Simulation summary

When a suspended 0.45 nm diameter [100]-oriented nanowire of PdSi (Pnma) (6 atoms per repeat, as Pd3Si3, 300 K, current along the wire) is calculated with PBEsol on rescaled r2SCAN geometries (remark: not checked against measurements; partly reconstructed from the ideal cut; gapped, so only thermal carriers conduct and the value is very unsure), the ballistic conductance G_b is 0.0038 G₀, the specific ballistic conductance G_b/A is 0.0019 ×10¹⁵ S/m², the per-area ballistic conductance ratio (G/A)/(G/A)_bulk is 0.0031 and the electrical conductivity normalized to the bulk value for the same constant relaxation time is 0.0008.
We ran RPBE on rescaled r2SCAN geometries on a suspended 0.82 nm diameter [101̄0]-oriented nanowire of TaSi₂ (P6₂22) (30 atoms per repeat, as Ta10Si20, 300 K, current along the wire) (remark: not checked against measurements) and found that its ballistic conductance G_b is 2.77 G₀, its specific ballistic conductance G_b/A is 0.402 ×10¹⁵ S/m², its per-area ballistic conductance ratio (G/A)/(G/A)_bulk is 1.14 and its electrical conductivity normalized to the bulk value for the same constant relaxation time is 0.909.
We ran RPBE on rescaled r2SCAN geometries on a suspended 1.7 nm diameter [100]-oriented nanowire of TaP (I4₁md) (48 atoms per repeat, as Ta24P24, 300 K, current along the wire) (remark: not checked against measurements) and found that its ballistic conductance G_b is 6.37 G₀, its specific ballistic conductance G_b/A is 0.214 ×10¹⁵ S/m², its per-area ballistic conductance ratio (G/A)/(G/A)_bulk is 4.24, its electrical conductivity normalized to the bulk value for the same constant relaxation time is 1.39 and its percentage of ballistic conductance carried by majority-spin electrons is 55 %.
We ran DFT-r2SCAN on a suspended 0.46 nm diameter [110]-oriented nanowire of PtAl₂ (Fm3̄m) (4 atoms per repeat, as Al3Pt, 300 K, current along the wire) (remark: not checked against measurements; another spin state competes) and found that its ballistic conductance G_b is 3.98 G₀, its specific ballistic conductance G_b/A is 1.88 ×10¹⁵ S/m², its per-area ballistic conductance ratio (G/A)/(G/A)_bulk is 2.11 and its electrical conductivity normalized to the bulk value for the same constant relaxation time is 1.58.
When a suspended 2.44 nm diameter [100]-oriented nanowire of IrAl (Pm3̄m) (104 atoms per repeat, as Al52Ir52, 300 K, current along the wire) is calculated with RPBE on rescaled r2SCAN geometries (remark: not checked against measurements), the ballistic electrical conductance for a chemical potential shift of -0.2 eV is 35.3 G₀, the ballistic electrical conductance for a chemical potential shift of -0.1 eV is 33.3 G₀, the ballistic electrical conductance for a chemical potential shift of +0.1 eV is 28.8 G₀ and the ballistic electrical conductance for a chemical potential shift of +0.2 eV is 27.7 G₀.
When a suspended 0.8 nm diameter [110]-oriented nanowire of Pt₂Si (I4/mmm) (18 atoms per repeat, as Pt12Si6, 300 K, current along the wire) is calculated with PBEsol + non-self-consistent spin-orbit coupling on rescaled r2SCAN geometries (remark: not checked against measurements; gapped, so only thermal carriers conduct and the value is very unsure), the ballistic conductance G_b is 0.644 G₀, the specific ballistic conductance G_b/A is 0.101 ×10¹⁵ S/m², the per-area ballistic conductance ratio (G/A)/(G/A)_bulk is 0.196 and the electrical conductivity normalized to the bulk value for the same constant relaxation time is 0.0479.
We ran PBEsol on rescaled r2SCAN geometries on a suspended 0.98 nm diameter [21̄1̄0]-oriented nanowire of Pd₂Al₃ (P3̄m1) (20 atoms per repeat, as Al12Pd8, 300 K, current along the wire) (remark: not checked against measurements) and found that its ballistic conductance G_b is 8.15 G₀, its specific ballistic conductance G_b/A is 0.842 ×10¹⁵ S/m², its per-area ballistic conductance ratio (G/A)/(G/A)_bulk is 1.51 and its electrical conductivity normalized to the bulk value for the same constant relaxation time is 1.23.
When a free-standing 1.5 nm diameter [100] nanowire of Os2Al3 (I4/mmm) (40 atoms per repeat, as Al24Os16, 300 K, current along the wire) is calculated with PBEsol + non-self-consistent spin-orbit coupling on rescaled r2SCAN geometries (remark: not checked against measurements; functionals differ widely on its moments; its moments gain little, and may vanish with more k-points), the ballistic conductance G_b is 13.0 G₀, the specific ballistic conductance G_b/A is 0.573 ×10¹⁵ S/m², the per-area ballistic conductance ratio (G/A)/(G/A)_bulk is 1.01 and the electrical conductivity normalized to the bulk value for the same constant relaxation time is 0.874.